Calculated properties

| Formula | Space group | Theory | Remark | Energy of mixing ΔE_mix (reference states: Ba2LaRuO6 and Ba2LaRuS6, both in space group Fm-3m) [meV atom⁻¹] |
|---|---|---|---|---|
| Ba2LaRuS3O3 | Fmm2 | SOGGA | doubtful: it includes the strain energy of another functional's geometry | 54.86 |
| Ba2LaRuS5O | I4mm | r2SCAN meta-GGA | not the ground state; doubtful: the cell and its end members may not have kept one structure | 8.010 |